Simulation summary

According to HSE06 on r²SCAN geometries, an In atom (bonded to 5 O; 3.41 Å from the defect) at interstitial H (charge -1; as a hydroxyl; nearest metals Ga at 2.4 Å, Ga at 2.4 Å, In at 2.6 Å, In at 2.7 Å and In at 2.9 Å) in amorphous InGaZnO<sub>4</sub> quenched at 3 K/ps (remark: such values missed their lab check, which had only other elements; a learned potential made the glass; metals trap two of the electrons, and in HSE06 such forms are almost never as stable as charge +1) has a C_Q (e²qQ/h) of ¹¹⁵In of 306 MHz.